formula	case	method	remark	forward activation barrier from the adsorbed reactant [eV]	Ea,rev (from separately adsorbed products) [eV]
elementary step CH₃OH* ⟶ CH₃O* + H* on a Ru(0001) surface precovered with 2,3-dimethylbutadiene at 1.3 nm⁻²	1.59 nm² cell, dmbd: 2,3-dimethylbutadiene	r2SCAN+rVV10//rev-vdW-DF2	the same calculation in rev-vdW-DF2 missed its lab check on clean surfaces' barriers	0.61	1.32